Rb$_2$NaNpSe$_4$ (space group P2/m, monoclinic) by r2SCAN+rVV10 => mean Bader charge on rubidium atoms 0.79 e, mean Bader charge on sodium atoms 0.86 e, mean Bader charge on neptunium atoms 1.89 e, mean Bader charge on selenium atoms -1.08 e
CoZnGa (space group Pmmm, orthorhombic) by r²SCAN => mean Bader charge on cobalt atoms -0.36 e, mean Bader charge on zinc atoms 0.18 e, mean Bader charge on gallium atoms 0.18 e
beta-MoB by r²SCAN => mean Bader charge on molybdenum atoms 0.75 e, mean Bader charge on boron atoms -0.75 e
Li$_{15}$Si$_4$ (space group I-43d, cubic) by r²SCAN => mean Bader charge on lithium atoms 0.84 e, mean Bader charge on silicon atoms -3.16 e
Ca$_2$Au$_{15}$Bi$_2$ (space group R-3m, rhombohedral) by r²SCAN => mean Bader charge on calcium atoms 1.52 e, mean Bader charge on gold atoms -0.26 e, mean Bader charge on bismuth atoms 0.41 e
Hf$_3$Rh$_2$Ga$_3$ (space group P-62m, hexagonal) by r²SCAN => mean Bader charge on hafnium atoms 1.61 e, mean Bader charge on rhodium atoms -1.66 e, mean Bader charge on gallium atoms -0.51 e
Sr$_2$FeWO$_6$ (space group P-1, triclinic) by r2SCAN+U => mean Bader charge on strontium atoms 1.64 e, mean Bader charge on iron atoms 1.52 e, mean Bader charge on tungsten atoms 3.16 e, mean Bader charge on oxygen atoms -1.33 e
Ra2CeAg5S6 (space group C2/m) by r²SCAN => mean Bader charge on silver atoms 0.33 e, mean Bader charge on radium atoms 1.53 e, mean Bader charge on cerium atoms 1.86 e, mean Bader charge on sulfur atoms -1.09 e
KInBr4 (space group Pnna) by r2SCAN+rVV10 => mean Bader charge on potassium atoms 0.86 e, mean Bader charge on indium atoms 1.46 e, mean Bader charge on bromine atoms -0.58 e
SrMg$_3$In (space group P2$_1$/m, monoclinic) by r²SCAN => mean Bader charge on strontium atoms 1.25 e, mean Bader charge on magnesium atoms 0.64 e, mean Bader charge on indium atoms -3.17 e
Tl2HgCl3F (space group Immm) by r2SCAN+rVV10 => mean Bader charge on thallium atoms 0.78 e, mean Bader charge on mercury atoms 1.08 e, mean Bader charge on chlorine atoms -0.64 e, mean Bader charge on fluorine atoms -0.73 e
Mg$_2$Pd$_3$Pt (space group Cmmm, orthorhombic) by r²SCAN => mean Bader charge on magnesium atoms 1.60 e, mean Bader charge on palladium atoms -0.78 e, mean Bader charge on platinum atoms -0.86 e
MoPt$_{12}$Cu$_3$ (space group P4/mmm, tetragonal) by r²SCAN => mean Bader charge on molybdenum atoms 1.30 e, mean Bader charge on platinum atoms -0.23 e, mean Bader charge on copper atoms 0.49 e
Th(HPO3)2 (space group P-3m1) by r2SCAN+rVV10 => mean Bader charge on thorium atoms 2.97 e, mean Bader charge on hydrogen atoms -0.58 e, mean Bader charge on phosphorus atoms 3.68 e, mean Bader charge on oxygen atoms -1.53 e
Co4GaGe3 (space group R3) by r²SCAN => mean Bader charge on cobalt atoms -0.10 e, mean Bader charge on gallium atoms 0.34 e, mean Bader charge on germanium atoms 0.02 e
SrCdAsH (space group P6$_3$mc, hexagonal) by r²SCAN => mean Bader charge on strontium atoms 1.48 e, mean Bader charge on cadmium atoms 0.43 e, mean Bader charge on arsenic atoms -1.33 e, mean Bader charge on hydrogen atoms -0.58 e
CaIrIn$_2$ (space group Pnma, orthorhombic) by r²SCAN => mean Bader charge on calcium atoms 1.39 e, mean Bader charge on iridium atoms -1.62 e, mean Bader charge on indium atoms 0.12 e
Ba3Au4Zn2 (space group C2/m) by r²SCAN => mean Bader charge on barium atoms 1.31 e, mean Bader charge on gold atoms -0.98 e, mean Bader charge on zinc atoms -0.01 e
C$_{11}$H$_8$HgI$_3$N$_3$O (space group C2/m, monoclinic) by r2SCAN+rVV10 => mean Bader charge on mercury atoms 0.53 e, mean Bader charge on carbon atoms 0.36 e, mean Bader charge on oxygen atoms -1.21 e, mean Bader charge on nitrogen atoms -1.31 e, mean Bader charge on hydrogen atoms 0.14 e, mean Bader charge on iodine atoms -0.15 e
ordered RaI$_{1.5}$Br$_{0.5}$ (space group C2/m, monoclinic) by r2SCAN+rVV10 => mean Bader charge on radium atoms 1.58 e, mean Bader charge on iodine atoms -0.78 e, mean Bader charge on bromine atoms -0.83 e
Zr$_3$Ni$_7$P$_4$ (space group C2/m, monoclinic) by r²SCAN => mean Bader charge on zirconium atoms 1.72 e, mean Bader charge on nickel atoms -0.17 e, mean Bader charge on phosphorus atoms -0.99 e
Nb3Ni3Rh2 (space group Pmmm) by r²SCAN => mean Bader charge on niobium atoms 1.05 e, mean Bader charge on nickel atoms -0.42 e, mean Bader charge on rhodium atoms -0.96 e
Zr$_4$C$_3$N (space group Pm-3m, cubic) by r²SCAN => mean Bader charge on zirconium atoms 2.02 e, mean Bader charge on carbon atoms -2.06 e, mean Bader charge on nitrogen atoms -1.89 e
Y2RhCu (space group P4/mmm) by r²SCAN => mean Bader charge on yttrium atoms 1.57 e, mean Bader charge on rhodium atoms -1.85 e, mean Bader charge on copper atoms -1.28 e
Ca$_2$CuGa$_3$ (space group Cm, monoclinic) by r²SCAN => mean Bader charge on calcium atoms 1.35 e, mean Bader charge on copper atoms -0.69 e, mean Bader charge on gallium atoms -0.67 e
Y$_3$Pd$_3$Cu (space group Imm2, orthorhombic) by r²SCAN => mean Bader charge on yttrium atoms 1.69 e, mean Bader charge on palladium atoms -1.47 e, mean Bader charge on copper atoms -0.68 e
SrCa$_{14}$Mg (space group P4/mmm, tetragonal) by r²SCAN => mean Bader charge on strontium atoms 0.66 e, mean Bader charge on calcium atoms 0.09 e, mean Bader charge on magnesium atoms -1.88 e
Na$_2$SrZrF$_8$ (space group I-4, tetragonal) by r²SCAN => mean Bader charge on sodium atoms 0.91 e, mean Bader charge on strontium atoms 1.73 e, mean Bader charge on zirconium atoms 2.90 e, mean Bader charge on fluorine atoms -0.81 e
C$_8$H$_{24}$Br$_2$N$_4$ (space group P2$_1$/c, monoclinic) by r2SCAN+rVV10 => mean Bader charge on carbon atoms 0.25 e, mean Bader charge on hydrogen atoms 0.17 e, mean Bader charge on nitrogen atoms -1.14 e, mean Bader charge on bromine atoms -0.74 e
Y3Fe7Al2 (space group R-3m) by r²SCAN => mean Bader charge on yttrium atoms 1.50 e, mean Bader charge on iron atoms -0.79 e, mean Bader charge on aluminum atoms 0.53 e
Ti$_4$Rh$_{15}$Sn (space group P4/mmm, tetragonal) by r²SCAN => mean Bader charge on titanium atoms 1.57 e, mean Bader charge on rhodium atoms -0.48 e, mean Bader charge on tin atoms 0.88 e
Ba$_4$GaBi$_4$ (space group P4$_2$/nmc, tetragonal) by r2SCAN+rVV10 => mean Bader charge on barium atoms 1.28 e, mean Bader charge on gallium atoms 0.02 e, mean Bader charge on bismuth atoms -1.28 e